Relaxed structures from a DFT study of Cl on an outer site of S in free-standing monolayer TiS3

They can include metastable forms and reference structures, such as a clean host or a free molecule. Learned potentials proposed many of the starting structures, and made any amorphous part.

A slab (ClS143Ti48, charge +2, net moment 1 μB), relaxed in r2SCAN+rVV10:
192
Lattice="20.407 0 0 0 20.027 0 0 0 22" pbc="T T F"
S 0.002 1.478 7.344
S 3.398 1.479 7.343
S 6.818 1.518 7.291
S 10.21 1.493 7.318
S 13.599 1.493 7.318
S 16.99 1.518 7.292
S 0.008 3.511 7.342
S 3.395 3.511 7.343
S 6.816 3.55 7.329
S 10.21 3.526 7.319
S 13.598 3.526 7.319
S 16.993 3.549 7.328
S 0.007 16.499 7.343
S 3.394 16.499 7.342
S 6.815 16.461 7.328
S 10.21 16.483 7.319
S 13.599 16.484 7.319
S 16.993 16.46 7.329
S 0.003 18.532 7.342
S 3.399 18.532 7.344
S 6.818 18.492 7.292
S 10.209 18.517 7.318
S 13.599 18.517 7.318
S 16.99 18.492 7.29
S 0.004 6.486 7.375
S 3.397 6.487 7.374
S 6.793 6.499 7.359
S 10.2 6.495 7.352
S 13.608 6.495 7.352
S 17.015 6.498 7.359
S 0.006 8.518 7.379
S 3.396 8.518 7.38
S 6.792 8.53 7.372
S 10.2 8.526 7.354
S 13.608 8.527 7.354
S 17.017 8.529 7.371
S 0.006 11.492 7.38
S 3.396 11.493 7.38
S 6.791 11.481 7.371
S 10.2 11.483 7.354
S 13.609 11.483 7.354
S 17.017 11.481 7.371
S 0.005 13.524 7.374
S 3.398 13.524 7.375
S 6.793 13.512 7.36
S 10.2 13.515 7.352
S 13.608 13.515 7.352
S 17.015 13.511 7.358
Ti 5.127 2.515 8.808
Ti 8.519 2.514 8.816
Ti 11.904 2.507 8.819
Ti 15.29 2.514 8.816
Ti 18.682 2.516 8.808
Ti 11.904 7.509 8.847
Ti 11.904 12.501 8.847
Ti 5.127 17.495 8.808
Ti 8.519 17.496 8.816
Ti 11.904 17.502 8.819
Ti 15.29 17.496 8.815
Ti 18.682 17.495 8.807
Ti 1.701 2.488 8.853
Ti 1.701 7.497 8.878
Ti 5.097 7.502 8.871
Ti 8.501 7.509 8.853
Ti 15.307 7.509 8.853
Ti 18.712 7.502 8.871
Ti 1.701 12.514 8.878
Ti 5.097 12.508 8.872
Ti 8.501 12.501 8.853
Ti 15.308 12.501 8.853
Ti 18.712 12.508 8.871
Ti 1.701 17.523 8.852
S 5.244 20.018 9.602
S 18.565 20.019 9.601
S 8.507 5.003 9.741
S 11.904 5.002 9.738
S 15.301 5.003 9.741
S 8.507 15.007 9.741
S 11.904 15.008 9.738
S 15.301 15.007 9.741
S 8.522 20.018 9.701
S 11.904 20.018 9.707
S 15.286 20.018 9.7
S 1.701 4.97 9.766
S 5.101 4.99 9.752
S 18.707 4.991 9.752
S 1.701 10.005 9.779
S 5.095 10.005 9.775
S 8.5 10.005 9.763
S 11.904 10.005 9.757
S 15.308 10.005 9.763
S 18.714 10.005 9.775
S 1.701 15.041 9.766
S 5.101 15.02 9.753
S 18.708 15.02 9.752
S 1.701 20.019 9.808
S 3.427 2.467 10.603
S 6.822 2.494 10.588
S 10.209 2.495 10.591
S 13.6 2.495 10.591
S 16.986 2.494 10.588
S 20.381 2.467 10.603
S 0.005 7.485 10.647
S 3.396 7.485 10.647
S 6.805 7.499 10.628
S 10.205 7.503 10.618
S 13.603 7.503 10.618
S 17.004 7.499 10.628
S 0.005 12.526 10.648
S 3.396 12.526 10.648
S 6.805 12.511 10.628
S 10.205 12.507 10.618
S 13.603 12.507 10.618
S 17.004 12.512 10.628
S 3.427 17.544 10.603
S 6.822 17.516 10.588
S 10.209 17.515 10.591
S 13.6 17.515 10.591
S 16.986 17.516 10.588
S 20.381 17.544 10.603
Ti 3.679 20.019 11.299
Ti 20.129 20.019 11.299
Ti 3.404 4.962 11.534
Ti 6.809 4.996 11.513
Ti 10.207 5.002 11.509
Ti 13.601 5.002 11.508
Ti 17 4.996 11.513
Ti 20.404 4.963 11.534
Ti 0.002 10.006 11.547
Ti 3.4 10.005 11.547
Ti 6.802 10.005 11.536
Ti 10.204 10.005 11.527
Ti 13.604 10.005 11.527
Ti 17.006 10.005 11.535
Ti 3.404 15.049 11.535
Ti 6.809 15.014 11.514
Ti 10.207 15.008 11.508
Ti 13.602 15.008 11.508
Ti 17 15.014 11.513
Ti 20.404 15.049 11.534
Ti 6.886 20.019 11.485
Ti 10.224 20.018 11.484
Ti 13.585 20.018 11.484
Ti 16.923 20.018 11.485
S 1.701 20.019 12.679
S 5.106 19.001 12.95
S 5.106 1.009 12.951
S 8.525 1.01 12.99
S 11.904 1.009 12.985
S 15.284 1.01 12.989
S 18.702 1.009 12.95
S 1.701 3.856 12.966
S 5.119 3.969 13.028
S 8.511 3.977 13.003
S 11.904 3.98 13.003
S 15.297 3.977 13.003
S 18.69 3.97 13.029
S 5.105 6.001 13.01
S 8.506 6.009 13.013
S 11.904 6.012 13.01
S 15.303 6.009 13.013
S 18.703 6.001 13.01
S 1.701 8.988 13.042
S 5.106 8.989 13.037
S 8.507 8.989 13.027
S 11.904 8.989 13.023
S 15.302 8.989 13.027
S 18.703 8.989 13.037
S 1.7 11.024 13.041
S 5.106 11.021 13.038
S 8.507 11.021 13.027
S 11.904 11.021 13.023
S 15.302 11.021 13.027
S 18.702 11.021 13.037
S 5.105 14.009 13.009
S 8.506 14.001 13.013
S 11.905 13.998 13.01
S 15.303 14.001 13.013
S 18.704 14.009 13.01
S 5.118 16.04 13.03
S 8.511 16.033 13.003
S 11.904 16.03 13.003
S 15.297 16.033 13.003
S 18.69 16.041 13.029
S 1.7 16.159 12.966
S 8.525 19 12.989
S 11.905 19.001 12.985
S 15.284 19 12.989
S 18.703 19.002 12.95
S 1.701 5.892 13.081
S 1.701 14.122 13.083
Cl 1.698 0.002 14.71

A slab (ClS143Ti48, charge +1), relaxed in r2SCAN+rVV10:
192
Lattice="20.407 0 0 0 20.027 0 0 0 22" pbc="T T F"
S 0.002 1.478 7.347
S 3.397 1.477 7.348
S 6.816 1.518 7.293
S 10.209 1.492 7.32
S 13.598 1.492 7.32
S 16.989 1.518 7.294
S 0.01 3.511 7.344
S 3.395 3.511 7.343
S 10.211 3.527 7.32
S 13.599 3.527 7.32
S 6.817 3.551 7.329
S 16.994 3.551 7.328
S 0.007 16.499 7.343
S 3.393 16.498 7.344
S 6.815 16.458 7.328
S 10.21 16.482 7.32
S 13.598 16.482 7.32
S 16.992 16.458 7.329
S 0.005 18.532 7.347
S 3.4 18.531 7.347
S 6.819 18.491 7.294
S 10.21 18.517 7.32
S 13.6 18.517 7.319
S 16.992 18.491 7.293
S 0.005 6.486 7.376
S 3.396 6.485 7.377
S 6.793 6.498 7.359
S 10.2 6.494 7.353
S 13.608 6.494 7.353
S 17.015 6.498 7.36
S 0.006 8.519 7.379
S 3.396 8.518 7.378
S 6.792 8.53 7.371
S 10.2 8.527 7.354
S 13.608 8.527 7.354
S 17.017 8.53 7.37
S 0.006 11.492 7.379
S 3.396 11.491 7.379
S 6.791 11.479 7.371
S 10.2 11.482 7.354
S 13.608 11.482 7.354
S 17.017 11.479 7.371
S 0.006 13.524 7.377
S 3.397 13.524 7.376
S 6.793 13.511 7.36
S 10.2 13.515 7.353
S 13.608 13.515 7.352
S 17.016 13.511 7.359
Ti 5.127 2.518 8.811
Ti 8.519 2.515 8.819
Ti 11.904 2.508 8.822
Ti 15.289 2.515 8.819
Ti 18.681 2.518 8.811
Ti 11.904 7.509 8.85
Ti 11.904 12.5 8.85
Ti 5.128 17.491 8.811
Ti 8.519 17.494 8.819
Ti 11.904 17.502 8.822
Ti 15.29 17.495 8.819
Ti 18.681 17.491 8.811
Ti 1.701 2.488 8.858
Ti 1.701 7.499 8.88
Ti 5.097 7.503 8.873
Ti 8.501 7.509 8.855
Ti 15.307 7.51 8.855
Ti 18.712 7.503 8.873
Ti 1.701 12.511 8.881
Ti 5.097 12.506 8.874
Ti 8.502 12.5 8.855
Ti 15.307 12.5 8.855
Ti 18.712 12.507 8.873
Ti 1.701 17.521 8.858
S 5.244 20.018 9.599
S 18.565 20.018 9.598
S 5.101 4.991 9.749
S 8.507 5.003 9.737
S 11.904 5.002 9.734
S 15.301 5.003 9.737
S 18.707 4.991 9.749
S 5.101 15.019 9.749
S 8.507 15.006 9.738
S 11.904 15.007 9.734
S 15.302 15.006 9.737
S 18.708 15.019 9.749
S 8.521 20.018 9.697
S 11.904 20.018 9.702
S 15.288 20.018 9.696
S 1.701 4.968 9.764
S 1.701 10.005 9.775
S 5.094 10.005 9.772
S 8.5 10.005 9.758
S 11.904 10.005 9.752
S 15.309 10.005 9.758
S 18.714 10.005 9.771
S 1.701 15.042 9.764
S 1.701 20.018 9.81
S 3.429 2.467 10.608
S 6.822 2.494 10.592
S 10.209 2.494 10.595
S 13.6 2.494 10.595
S 16.987 2.495 10.592
S 20.38 2.467 10.608
S 6.804 7.498 10.631
S 10.205 7.502 10.622
S 13.604 7.503 10.622
S 17.004 7.499 10.631
S 6.804 12.511 10.632
S 10.205 12.507 10.622
S 13.604 12.507 10.622
S 17.004 12.511 10.631
S 3.428 17.543 10.608
S 6.822 17.515 10.592
S 10.209 17.515 10.595
S 13.6 17.515 10.595
S 16.987 17.515 10.592
S 20.38 17.542 10.607
S 0.006 7.485 10.651
S 3.396 7.485 10.651
S 0.006 12.525 10.651
S 3.396 12.525 10.651
Ti 3.685 20.018 11.296
Ti 20.124 20.018 11.296
Ti 3.405 4.964 11.532
Ti 6.81 4.998 11.511
Ti 10.207 5.003 11.506
Ti 13.601 5.004 11.505
Ti 16.999 4.998 11.511
Ti 20.404 4.964 11.532
Ti 0.002 10.005 11.544
Ti 3.4 10.005 11.545
Ti 6.803 10.005 11.532
Ti 10.205 10.005 11.523
Ti 13.604 10.005 11.523
Ti 17.006 10.005 11.532
Ti 3.405 15.046 11.532
Ti 6.81 15.012 11.511
Ti 10.207 15.006 11.506
Ti 13.601 15.006 11.505
Ti 16.999 15.012 11.511
Ti 20.404 15.046 11.532
Ti 6.888 20.018 11.483
Ti 10.224 20.018 11.482
Ti 13.585 20.018 11.481
Ti 16.921 20.018 11.483
S 1.701 20.018 12.669
S 5.109 18.999 12.949
S 5.107 1.008 12.952
S 8.526 1.01 12.989
S 11.905 1.009 12.984
S 15.283 1.01 12.989
S 18.701 1.009 12.951
S 1.7 3.855 12.965
S 5.119 3.969 13.026
S 8.511 3.977 13.001
S 11.904 3.98 13.001
S 15.297 3.977 13.001
S 18.689 3.97 13.027
S 5.106 6.002 13.011
S 8.507 6.01 13.013
S 11.905 6.013 13.01
S 15.303 6.01 13.013
S 18.704 6.002 13.01
S 1.7 8.986 13.041
S 5.106 8.987 13.036
S 8.507 8.988 13.026
S 11.904 8.988 13.022
S 15.302 8.988 13.025
S 18.702 8.988 13.036
S 1.701 11.024 13.041
S 5.106 11.021 13.037
S 8.507 11.021 13.026
S 11.904 11.021 13.021
S 15.302 11.021 13.025
S 18.702 11.021 13.036
S 5.106 14.007 13.01
S 8.507 13.999 13.013
S 11.905 13.996 13.01
S 15.303 13.999 13.013
S 18.704 14.007 13.01
S 5.118 16.039 13.029
S 8.511 16.032 13.002
S 11.904 16.03 13.001
S 15.297 16.032 13.002
S 18.69 16.04 13.027
S 1.7 16.156 12.965
S 8.526 18.999 12.988
S 11.905 19 12.984
S 15.283 18.999 12.988
S 18.7 19 12.95
S 1.701 5.893 13.081
S 1.701 14.118 13.082
Cl 1.699 -0.002 14.707

A slab (ClS143Ti48, charge +1), relaxed in r2SCAN+rVV10:
192
Lattice="20.407 0 0 0 20.027 0 0 0 22" pbc="T T F"
S 0.039 1.486 8.097
S 3.462 1.516 8.113
S 6.849 1.512 8.139
S 10.242 1.493 8.141
S 13.638 1.479 8.135
S 17.039 1.467 8.127
S 0.026 3.52 8.103
S 3.444 3.549 8.11
S 6.85 3.546 8.128
S 10.249 3.527 8.136
S 13.641 3.512 8.138
S 17.034 3.501 8.121
S 0.003 6.483 8.121
S 3.409 6.504 8.121
S 6.812 6.516 8.124
S 10.206 6.505 8.133
S 13.602 6.487 8.132
S 17.003 6.473 8.13
S 0.001 8.516 8.125
S 3.405 8.536 8.126
S 6.818 8.549 8.131
S 10.22 8.538 8.135
S 13.616 8.52 8.134
S 17.01 8.506 8.125
S 3.391 11.495 8.148
S 13.563 11.492 8.138
S 16.969 11.471 8.124
S 20.388 11.472 8.12
S 13.576 13.526 8.14
S 16.978 13.505 8.125
S 20.382 13.505 8.14
S 13.568 16.499 8.143
S 16.965 16.476 8.105
S 20.395 16.47 8.073
S 13.574 18.533 8.146
S 16.967 18.513 8.103
S 20.376 18.509 8.101
S 6.777 11.527 8.16
S 10.165 11.513 8.156
S 3.377 13.528 8.156
S 10.174 13.547 8.159
S 6.772 13.56 8.176
S 6.772 16.522 8.227
S 10.165 16.51 8.179
S 3.391 18.536 8.222
S 10.172 18.544 8.171
S 6.778 18.556 8.201
S 3.43 16.498 8.251
Ti 1.726 2.518 9.589
Ti 8.549 2.528 9.637
Ti 11.942 2.505 9.64
Ti 15.338 2.49 9.632
Ti 18.738 2.492 9.612
Ti 5.143 2.552 9.62
Ti 1.702 7.506 9.622
Ti 5.111 7.524 9.621
Ti 8.514 7.526 9.631
Ti 11.913 7.512 9.634
Ti 15.31 7.495 9.631
Ti 18.707 7.491 9.623
Ti 1.671 12.484 9.638
Ti 11.88 12.517 9.648
Ti 15.278 12.496 9.629
Ti 18.674 12.478 9.619
Ti 1.621 17.48 9.594
Ti 15.287 17.507 9.627
Ti 18.666 17.479 9.582
Ti 5.076 12.517 9.662
Ti 8.481 12.533 9.665
Ti 8.512 17.538 9.697
Ti 11.897 17.523 9.657
Ti 5.136 17.572 9.708
S 1.784 0.035 10.472
S 5.157 0.029 10.54
S 1.716 5.007 10.515
S 5.126 5.031 10.52
S 8.531 5.024 10.526
S 11.927 5.004 10.53
S 15.325 4.987 10.527
S 18.726 4.982 10.519
S 1.689 9.996 10.53
S 5.096 10.018 10.536
S 8.494 10.029 10.54
S 11.894 10.015 10.535
S 15.293 9.998 10.527
S 18.693 9.986 10.523
S 11.872 15.025 10.55
S 15.273 15.007 10.522
S 18.673 14.979 10.512
S 11.938 20.024 10.542
S 15.345 20.007 10.523
S 18.756 19.988 10.492
S 8.541 0.017 10.55
S 1.657 14.954 10.551
S 8.465 15.044 10.583
S 5.041 15.077 10.621
S 20.343 17.474 11.343
S 0.043 2.473 11.367
S 6.843 2.538 11.399
S 10.242 2.512 11.411
S 13.644 2.488 11.407
S 17.052 2.471 11.392
S 3.431 2.575 11.388
S -0.001 7.489 11.39
S 3.409 7.51 11.387
S 6.81 7.524 11.396
S 10.211 7.518 11.403
S 13.612 7.501 11.403
S 17.011 7.487 11.397
S 3.376 12.485 11.421
S 6.773 12.537 11.432
S 10.184 12.527 11.426
S 13.585 12.51 11.408
S 16.98 12.492 11.395
S 20.366 12.473 11.396
S 10.195 17.536 11.449
S 13.602 17.518 11.415
S 17.006 17.499 11.385
S 6.767 17.561 11.482
S 3.153 17.346 11.592
Ti 0.079 19.961 12.205
Ti 10.262 0.022 12.322
Ti 6.89 0.083 12.329
Ti 3.548 0.223 12.257
Ti 0.022 4.99 12.293
Ti 3.413 5.036 12.297
Ti 6.826 5.039 12.292
Ti 10.229 5.021 12.3
Ti 13.629 4.999 12.299
Ti 17.029 4.983 12.292
Ti 3.389 9.988 12.304
Ti 6.795 10.015 12.308
Ti 10.198 10.016 12.308
Ti 13.597 10.003 12.301
Ti 16.994 9.987 12.295
Ti 20.392 9.975 12.298
Ti 20.351 14.94 12.302
Ti 10.185 15.024 12.335
Ti 13.582 15.009 12.305
Ti 16.969 14.988 12.284
Ti 13.655 20.012 12.306
Ti 17.06 19.972 12.277
Ti 3.326 14.895 12.403
Ti 6.77 15.024 12.364
S 2.224 18.497 13.073
S 18.765 0.96 13.717
Cl 1.638 1.031 13.823
S 11.96 1.022 13.811
S 15.366 0.991 13.779
S 8.559 1.06 13.839
S 1.723 3.99 13.797
S 5.123 4.027 13.79
S 8.516 4.012 13.792
S 11.918 3.993 13.799
S 15.324 3.972 13.795
S 18.73 3.96 13.788
S 1.714 6.027 13.784
S 8.531 6.045 13.797
S 11.937 6.026 13.799
S 15.338 6.005 13.794
S 18.73 5.994 13.792
S 5.122 6.058 13.789
S 1.687 8.933 13.773
S 5.092 8.991 13.811
S 8.492 9 13.806
S 11.892 8.992 13.802
S 15.29 8.978 13.796
S 18.688 8.965 13.797
S 1.689 10.965 13.83
S 5.087 11.023 13.796
S 8.495 11.033 13.807
S 11.904 11.025 13.805
S 15.306 11.011 13.798
S 18.7 10.998 13.793
S 1.589 13.829 13.794
S 8.487 14.008 13.842
S 11.888 13.999 13.816
S 15.276 13.985 13.795
S 18.644 13.965 13.803
S 8.471 16.042 13.847
S 11.887 16.033 13.822
S 15.281 16.018 13.794
S 18.656 15.999 13.78
S 11.977 19.015 13.817
S 15.411 18.984 13.806
S 18.933 18.965 13.795
S 5.219 19.118 13.778
S 8.579 19.051 13.819
S 5.141 1.122 13.858
S 5.078 13.979 13.886
S 1.622 15.858 13.927
S 5.033 16.013 13.862

A slab (ClS143Ti48, charge +1), relaxed in r2SCAN+rVV10:
192
Lattice="20.407 0 0 0 20.027 0 0 0 22" pbc="T T F"
S 10.197 1.505 7.822
S 13.594 1.498 7.829
S 16.987 1.52 7.803
S 10.192 3.539 7.845
S 13.593 3.533 7.827
S 16.994 3.554 7.827
S 13.618 16.486 7.846
S 10.208 18.517 7.846
S 13.617 18.521 7.842
S 0.006 1.485 7.865
S 3.394 1.47 7.897
S 6.779 1.474 7.883
S 0.03 3.517 7.853
S 3.404 3.503 7.911
S 6.774 3.506 7.871
S 0.001 6.489 7.887
S 3.396 6.481 7.89
S 6.791 6.48 7.89
S 10.195 6.496 7.868
S 13.602 6.499 7.866
S 17.008 6.506 7.867
S 0.008 8.522 7.886
S 3.399 8.514 7.896
S 6.788 8.513 7.886
S 10.19 8.529 7.877
S 13.598 8.532 7.866
S 17.01 8.538 7.877
S 0.007 11.497 7.895
S 3.397 11.492 7.898
S 6.794 11.486 7.888
S 10.201 11.486 7.874
S 13.611 11.489 7.872
S 17.018 11.494 7.883
S 0.007 13.53 7.895
S 3.399 13.525 7.899
S 6.794 13.518 7.888
S 10.198 13.518 7.874
S 13.606 13.522 7.872
S 17.013 13.526 7.881
S 0.024 16.505 7.91
S 3.4 16.495 7.9
S 6.803 16.487 7.87
S 10.21 16.483 7.85
S 17.03 16.483 7.872
S 0.027 18.539 7.899
S 3.412 18.529 7.893
S 6.807 18.522 7.872
S 17.029 18.516 7.854
Ti 8.508 2.516 9.341
Ti 11.902 2.516 9.331
Ti 15.292 2.523 9.326
Ti 18.684 2.536 9.313
Ti 11.915 17.504 9.341
Ti 15.308 17.506 9.347
Ti 1.702 2.489 9.397
Ti 5.092 2.484 9.404
Ti 1.699 7.499 9.392
Ti 5.094 7.495 9.394
Ti 8.496 7.503 9.378
Ti 11.899 7.512 9.365
Ti 15.302 7.516 9.364
Ti 18.707 7.511 9.377
Ti 1.702 12.51 9.4
Ti 5.099 12.504 9.395
Ti 8.502 12.501 9.377
Ti 11.905 12.504 9.369
Ti 15.308 12.508 9.373
Ti 18.711 12.512 9.388
Ti 1.719 17.529 9.405
Ti 5.115 17.504 9.373
Ti 8.518 17.499 9.353
Ti 18.711 17.516 9.376
S 8.556 0.004 10.191
S 18.621 0.019 10.16
S 11.898 5.004 10.249
S 15.297 5.008 10.245
S 11.914 20.021 10.212
S 15.297 20.024 10.212
S 1.701 4.975 10.287
S 5.091 4.973 10.292
S 8.494 4.997 10.265
S 18.702 5.006 10.254
S 1.7 10.004 10.289
S 5.097 10 10.287
S 8.497 10.002 10.277
S 11.902 10.007 10.269
S 15.306 10.011 10.271
S 18.711 10.01 10.281
S 1.705 15.033 10.305
S 5.099 15.015 10.292
S 8.506 15.01 10.265
S 11.908 15.011 10.255
S 15.311 15.015 10.261
S 18.717 15.029 10.284
S 1.735 19.999 10.317
S 5.094 19.967 10.309
S 6.819 2.484 11.129
S 10.213 2.496 11.108
S 13.601 2.498 11.101
S 16.988 2.506 11.096
S 20.36 2.498 11.101
S 10.202 7.501 11.14
S 13.601 7.506 11.133
S 17 7.506 11.138
S 10.206 12.509 11.142
S 13.605 12.512 11.14
S 17.005 12.516 11.149
S 6.823 17.517 11.144
S 10.219 17.516 11.119
S 13.61 17.518 11.116
S 17.003 17.526 11.131
S 3.398 2.453 11.194
S 3.395 7.486 11.165
S 6.799 7.492 11.155
S 20.405 7.494 11.155
S 0 12.517 11.165
S 3.4 12.51 11.17
S 6.806 12.507 11.154
S 3.436 17.524 11.184
S 0.02 17.563 11.189
Ti 20.22 0.026 11.848
Ti 6.932 19.994 11.904
Ti 6.799 4.992 12.05
Ti 10.203 5.001 12.025
Ti 13.6 5.004 12.016
Ti 16.997 5.005 12.018
Ti 20.398 4.987 12.044
Ti 10.203 10.003 12.04
Ti 13.603 10.007 12.037
Ti 17.004 10.007 12.043
Ti 6.816 14.997 12.045
Ti 10.213 15.007 12.028
Ti 13.606 15.01 12.025
Ti 17.002 15.014 12.04
Ti 10.254 20.005 11.992
Ti 13.602 20.008 11.993
Ti 16.943 20.011 11.996
Ti 3.392 4.968 12.071
Ti -0.001 10.002 12.056
Ti 3.399 9.997 12.059
Ti 6.801 9.999 12.052
Ti 3.401 15.002 12.077
Ti 20.403 15.012 12.068
Ti 3.434 19.913 12.106
Cl 1.454 0.762 13.435
S 5.284 0.969 13.479
S 8.59 1.013 13.455
S 11.93 1.01 13.482
S 15.267 1.017 13.48
S 18.61 1.029 13.451
S 1.677 3.922 13.532
S 8.506 3.979 13.539
S 11.904 3.98 13.518
S 15.299 3.983 13.515
S 18.691 3.983 13.536
S 5.099 6.006 13.541
S 8.508 6.012 13.533
S 11.904 6.013 13.522
S 15.296 6.016 13.518
S 18.688 6.016 13.521
S 8.508 8.985 13.545
S 11.906 8.988 13.537
S 15.302 8.99 13.538
S 18.7 8.988 13.549
S 5.101 11.017 13.55
S 8.503 11.018 13.544
S 11.902 11.021 13.538
S 15.301 11.024 13.539
S 18.702 11.022 13.547
S 8.525 13.993 13.54
S 11.914 13.998 13.529
S 15.303 14.002 13.535
S 5.112 16.024 13.535
S 8.513 16.026 13.533
S 11.907 16.031 13.523
S 15.296 16.035 13.527
S 1.701 16.051 13.545
S 8.475 19.011 13.509
S 11.905 19.001 13.514
S 15.318 19.007 13.522
S 18.788 19.032 13.483
S 5.105 3.97 13.574
S 1.686 5.96 13.571
S 1.697 8.977 13.552
S 5.105 8.984 13.558
S 1.698 11.012 13.56
S 1.684 14.013 13.58
S 5.127 13.991 13.568
S 18.693 14 13.55
S 18.691 16.034 13.554
S 5.31 18.992 14.017
S 3.303 18.708 14.197

A slab (ClS143Ti48, charge +1, net moment 2 μB), relaxed in r2SCAN+rVV10:
192
Lattice="20.407 0 0 0 20.027 0 0 0 22" pbc="T T F"
S 0.003 1.475 7.342
S 3.398 1.475 7.342
S 6.819 1.514 7.288
S 10.21 1.491 7.311
S 13.599 1.49 7.311
S 16.99 1.514 7.288
S 0.009 3.508 7.337
S 3.393 3.508 7.336
S 6.814 3.547 7.316
S 10.21 3.525 7.307
S 13.599 3.525 7.307
S 16.996 3.547 7.316
S 6.793 6.496 7.35
S 10.2 6.493 7.342
S 13.608 6.493 7.342
S 10.2 8.526 7.341
S 13.609 8.526 7.341
S 10.199 11.485 7.341
S 13.609 11.485 7.341
S 10.2 13.517 7.342
S 13.608 13.517 7.342
S 0.009 16.502 7.337
S 3.392 16.502 7.337
S 6.813 16.463 7.317
S 10.209 16.485 7.308
S 13.599 16.485 7.308
S 16.995 16.463 7.317
S 0.004 18.535 7.343
S 3.399 18.535 7.343
S 6.819 18.495 7.288
S 10.21 18.519 7.311
S 13.599 18.519 7.311
S 16.99 18.496 7.288
S 0.005 6.483 7.366
S 3.397 6.483 7.366
S 17.015 6.496 7.35
S 0.006 8.516 7.369
S 3.395 8.516 7.368
S 6.791 8.528 7.359
S 17.018 8.528 7.358
S 0.006 11.495 7.368
S 3.395 11.494 7.368
S 6.791 11.483 7.359
S 17.017 11.482 7.359
S 0.005 13.527 7.367
S 3.397 13.527 7.367
S 6.793 13.515 7.351
S 17.016 13.514 7.35
Ti 5.128 2.512 8.804
Ti 8.519 2.512 8.809
Ti 11.904 2.505 8.812
Ti 15.29 2.512 8.809
Ti 18.68 2.512 8.804
Ti 8.501 7.508 8.843
Ti 11.904 7.508 8.837
Ti 15.307 7.508 8.843
Ti 8.501 12.503 8.843
Ti 11.904 12.502 8.837
Ti 15.308 12.503 8.843
Ti 5.128 17.498 8.804
Ti 8.519 17.498 8.809
Ti 11.904 17.505 8.812
Ti 15.29 17.498 8.809
Ti 18.68 17.498 8.804
Ti 1.701 2.483 8.852
Ti 1.701 7.495 8.87
Ti 5.096 7.5 8.863
Ti 18.712 7.5 8.863
Ti 1.701 12.515 8.87
Ti 5.097 12.51 8.863
Ti 18.712 12.51 8.863
Ti 1.701 17.527 8.852
S 5.24 20.018 9.598
S 18.57 20.018 9.599
S 5.101 4.992 9.743
S 8.507 5.005 9.73
S 11.904 5.004 9.726
S 15.301 5.005 9.73
S 18.707 4.992 9.743
S 8.5 10.005 9.75
S 11.904 10.005 9.743
S 15.308 10.005 9.75
S 5.101 15.019 9.744
S 8.507 15.005 9.731
S 11.904 15.006 9.727
S 15.301 15.005 9.731
S 18.707 15.018 9.744
S 8.524 20.019 9.694
S 11.904 20.019 9.7
S 15.284 20.019 9.693
S 1.701 4.971 9.759
S 1.701 10.005 9.768
S 5.095 10.005 9.763
S 18.714 10.005 9.763
S 1.701 15.04 9.759
S 1.7 20.019 9.807
S 3.429 2.467 10.601
S 6.823 2.497 10.581
S 10.209 2.499 10.582
S 13.6 2.499 10.582
S 16.986 2.497 10.581
S 20.38 2.467 10.601
S 0.005 7.485 10.637
S 3.396 7.485 10.637
S 6.805 7.5 10.617
S 10.205 7.504 10.606
S 13.603 7.504 10.605
S 17.003 7.5 10.617
S 0.005 12.525 10.638
S 3.396 12.525 10.638
S 6.805 12.51 10.617
S 10.205 12.506 10.606
S 13.603 12.506 10.606
S 17.003 12.51 10.617
S 3.429 17.543 10.601
S 6.824 17.513 10.581
S 10.209 17.512 10.582
S 13.6 17.511 10.582
S 16.986 17.513 10.581
S 20.38 17.543 10.601
Ti 3.688 20.018 11.309
Ti 20.12 20.018 11.31
Ti 3.405 4.959 11.524
Ti 6.81 4.994 11.501
Ti 10.207 5 11.495
Ti 13.601 5 11.495
Ti 16.999 4.994 11.501
Ti 20.404 4.959 11.524
Ti 0.001 10.005 11.533
Ti 3.4 10.005 11.533
Ti 6.802 10.005 11.521
Ti 10.204 10.005 11.511
Ti 13.604 10.005 11.511
Ti 17.006 10.005 11.521
Ti 6.81 15.017 11.502
Ti 10.207 15.01 11.496
Ti 13.601 15.01 11.496
Ti 16.999 15.016 11.502
Ti 3.405 15.051 11.525
Ti 20.404 15.051 11.525
Ti 6.889 20.019 11.481
Ti 10.224 20.019 11.477
Ti 13.587 20.019 11.477
Ti 16.92 20.019 11.481
S 1.702 20.015 12.67
S 5.115 1.008 12.959
S 8.53 1.009 12.992
S 11.905 1.008 12.984
S 15.28 1.009 12.992
S 18.693 1.009 12.96
S 1.701 3.852 12.959
S 5.119 3.968 13.019
S 8.512 3.976 12.992
S 11.904 3.979 12.991
S 15.296 3.976 12.992
S 18.689 3.969 13.02
S 5.106 6 13
S 8.507 6.009 13.002
S 11.905 6.012 12.998
S 15.302 6.009 13.002
S 18.702 6.001 13
S 1.7 8.986 13.029
S 5.106 8.987 13.025
S 8.507 8.988 13.014
S 11.904 8.988 13.009
S 15.301 8.988 13.013
S 18.702 8.988 13.025
S 1.701 11.023 13.029
S 5.106 11.021 13.026
S 8.507 11.021 13.014
S 11.904 11.022 13.009
S 15.301 11.021 13.014
S 18.702 11.022 13.025
S 5.107 14.008 12.999
S 8.507 14.001 13.002
S 11.905 13.998 12.998
S 15.302 14.001 13.002
S 18.703 14.009 13
S 5.118 16.04 13.022
S 8.512 16.034 12.994
S 11.904 16.032 12.992
S 15.296 16.034 12.993
S 18.69 16.041 13.02
S 1.7 16.157 12.96
S 5.117 19 12.958
S 8.529 19.001 12.991
S 11.905 19.002 12.984
S 15.28 19.001 12.991
S 18.691 19.001 12.96
S 1.701 5.89 13.073
S 1.701 14.119 13.074
Cl 1.707 20.012 14.712
